When a H–N defect pair (H_i–N_O) in baddeleyite-type HfO2 (O site with Hf coordination number 3 and average bond distance 2.08 Å, supercell moment 1 μB for charge +1, 0 μB for charge 0) is calculated with r²SCAN (remark: one charge is never the lowest (negative U); the host also self-traps holes; such energies were too low in their lab check), the vertical hole photoionization energy of the defect in charge state +1 is 1.77 eV.